## Sn2NiCa2 [C2/m, monoclinic]
r²SCAN results
C44: 34.0 GPa
C55: 35.6 GPa
C66: 26.4 GPa
C15: -1.5 GPa
C25: 7.9 GPa
C35: -3.3 GPa

## Cs4LaCe3Se8 [R-3m]
r²SCAN+rVV10 results
average Bader charge of Cs: 0.77 e
average Bader charge of La: 1.86 e
average Bader charge of Ce: 1.82 e
average Bader charge of Se: -1.30 e

## BaSr3Ag [P21/m]
r²SCAN results
density of states at the Fermi level: 0.99 per eV per atom

## Al4BaO7 [Pnma, orthorhombic]
HSE06 results
theoretical bandgap energy: 5.54 eV

## cobalt silicofluoride (CoSiF6) [R-3, rhombohedral]
r²SCAN+U results
main component V_zz of the EFG tensor at Co: 8.90 ×10²¹ V/m²
electric field gradient asymmetry η at the cobalt nucleus: 0.00
abs(C_Q) for Co: 90.4 MHz
highest zero-field quadrupole resonance frequency of the Co nuclei: 19.4 MHz
main component V_zz of the EFG tensor at Si: -0.107 ×10²¹ V/m²
electric field gradient asymmetry η at the silicon nucleus: 0.00

## LaYCuZn [F-43m]
r²SCAN results
small-sphere absorption in water over the 400–700 nm range: 20 μm²/μm³
small-sphere absorption in water over the 700–1350 nm range: 6.7 μm²/μm³

## Sr6CdHfB6O18 [R-3, rhombohedral]
r²SCAN + spin-orbit coupling results
valence-band spin-splitting energy: 0.00 meV
valence-band spin-splitting coefficient α: 0.00 eV Å
conduction-band spin splitting: 0.00 meV
linear spin-splitting coefficient of the conduction band: 0.00 eV Å

## BaSbTeO6 [P312, trigonal]
r²SCAN results
magnetic moment: 0.07 μB per atom

## Zn5Ag6 [C2/m, monoclinic]
r²SCAN results
NN Ag–Zn separation: 2.69 angstrom
d_NN(Zn–Zn): 2.70 angstrom

## SnInSrH [P3m1, trigonal]
r²SCAN+rVV10 results
abs(C_Q) for In: 142 MHz
highest zero-field quadrupole resonance frequency of the In nuclei: 23.7 MHz
main component V_zz of the EFG tensor at Sn: -10.0 ×10²¹ V/m²
electric field gradient asymmetry η at the tin nucleus: 0.00
main component V_zz of the EFG tensor at H: 0.33 ×10²¹ V/m²
electric field gradient asymmetry η at the hydrogen nucleus: 0.00

## U2AgRb2S6 [C2/m, monoclinic]
r²SCAN+rVV10 results
spin splitting between the valence band edges: 1.08 eV
opposite-spin conduction band edge above the CBM: 0.96 eV

## IrBaGe [P213, cubic], 193Ir nuclear gamma resonance (NGR) spectrum
r²SCAN results
δ_IS (Ir, rel. to Ir metal): 1.12 mm/s

## CsNdHgTe3 [Cmcm]
r²SCAN+rVV10 shifted to the HSE06 gap results
long-wavelength refractive index: 2.69
clamped-ion dielectric permittivity ε(∞): 7.25
refractive index at 589 nm: 3.19
birefringence Δn at long wavelengths: 0.231
birefringence value (Δn) at λ = 589 nm: 0.371
photon energy hν at the 1 per micron onset of direct absorption: 1.88 eV

## MoPaBi2O8 [Cmmm, orthorhombic]
r²SCAN results
energy above the hull (EAH): 141 meV/atom
cohesive energy: 5.47 eV atom⁻¹
density: 7.97 g/cm^3
spin-orbit-corrected formation energy per atom: -2.125 eV atom⁻¹

## IrRhP [F-43m, cubic], 193Ir nuclear gamma resonance (NGR) spectrum
r²SCAN results
δ_IS (Ir, rel. to Ir metal): -0.84 mm/s
quadrupole splitting (QS) at the Ir site: 0.00 mm/s

## Sr6Rh2Ag [P-31m]
r²SCAN results
formation energy from the elements: -0.16 eV atom⁻¹